Formula; Space group; Functional; Result
CdRb2GeCl6; Fm-3m, cubic; r2SCAN+rVV10; highest NQR line (Cl) 11.9 MHz
InScMgCl6; P-31c, trigonal; r2SCAN+rVV10; highest NQR line (Cl) 5.40 MHz
CaRh4Sb12; Im-3; r²SCAN; highest NQR line (Sb) 52.8 MHz
Ba2CaAsO6; Fm-3m; r²SCAN; highest NQR line (O) 1.26 MHz